Q: What does r²SCAN+rVV10 give for the reaction Si-OH + H2O → Si-OH + H2O of one molecule with one Si-OH bond in amorphous SiO$_{2}$ (OH/Si = 1/6, modeled as Si$_{36}$O$_{75}$H$_{6}$) (at one 1.61 Å bond picked as typical, with the attacked Si bonded to 4 O, and the leaving O to 1 H and 1 Si at an angle of 127° to the bond, with the molecule beside it, before it reacts) (remark: the glass is a bond-switching model)?
A: The distance between the attacked Si and the leaving O is 1.62 Å, the r(Si_attacked–O_molecule) is 3.51 Å, the distance of the transferred hydrogen atom from the molecule's oxygen atom is 0.97 Å and the O···H distance (leaving atom to transferred atom) is 2.19 Å.

Q: What does r²SCAN+rVV10 give for the reaction Si-O + HF → Si-F + H-O of one molecule with one Si-O bond in amorphous organosilicate dielectric (SiCOH) averaging 0.67 methyl groups per silicon atom (simulated as Si$_{27}$C$_{18}$O$_{45}$H$_{54}$) (product of the attack on Si with 3 O and 1 C neighbours, at one 1.64 Å bond chosen for a low-lying transition state, the departing O joined to 2 Si at 127° to the bond) (remark: the glass is a bond-switching model)?
A: The distance between the attacked Si and the leaving O is 3.81 Å, the r(Si_attacked–F_molecule) is 1.62 Å, the distance of the transferred hydrogen atom from the molecule's fluorine atom is 1.77 Å and the O···H distance (leaving atom to transferred atom) is 0.97 Å.